Ge–N hydrolysis step in wet etching of surface-oxidized germanium nitride by aqueous acid (H3O⁺ on the Ge(OH)3-NH2 cluster), explicit solvation by 3 further H2O, 1 mol dm⁻³ etchant, by an associative mechanism / LC-ωPBE-D3(BJ)/SMD//B3LYP-D4 (remark: this method missed its lab check; in ωB97M-V/SMD it lies below a neighboring minimum, so is no barrier from that side) / free energy of the hydrogen-transfer transition state TS2 with respect to the isolated reactants at 25 °C: -10.7 kJ mol⁻¹
Ge in place of one Ni atom in the top plane of the ferromagnetic Ni(111) surface / rev-vdW-DF2 / vertical position of Ge above the clean surface's outermost atoms: 0.15 Å / off-site displacement of Ge: 0.15 Å / d_min(Ge–Ni): 2.48 Å / Bader net atomic charge Q(Ge): 0.14 e / change in the slab's magnetic moment: -2.0 μB / largest host-lattice atomic displacement u_max: 0.01 Å